DFT results

Within r2SCAN molecular dynamics, the recoil ejection of TiO from the surface of initially bare TiN(100), then modified (N replaced by 2 O: 1.4 per nm²) (kick along the outward normal to the group TiO as a whole, which has 4 Ti-N and 1 Ti-O bonds to the surface and whose Ti lies 1.65 Å below the highest atom, 0.71 nm² cell at 0 K) (remark: not checked against measurements) is found to have an outward kinetic energy left to the TiO once it has escaped (estimated after a recoil of 7.51 eV) of 0.03 eV, an outward kinetic energy left to the TiO once it has escaped (estimated after a recoil of 7.923 eV) of 0.39 eV and an outward kinetic energy left to the TiO once it has escaped (estimated after a recoil of 10.59 eV) of 3.02 eV.